TiMn7In (space group Imm2, no. 44)
functional: PBEsol
remark: doubtful: the cell and its end members may not have kept one structure
energy of mixing from Ti8In and Mn8In in the I4/mmm structure: -41.27 meV/atom

Ti5Mn3In (space group Imm2)
functional: BEEF-vdW
remark: doubtful: it includes the strain energy of another functional's geometry
energy of mixing from Ti8In and Mn8In in the I4/mmm structure: -191.1 meV/atom